Crystal & Symmetry & System & Method & Mean distance to the nearest neighbour [Å] & Shortest distance from O to its first shell of neighbours [Å] & Longest distance from O to its first shell of neighbours [Å] \\
\hline
RuO2 & P42/mnm & +1.8% shear strain between [110] and [001] & r²SCAN & 1.935 & 1.935 & 1.991 \\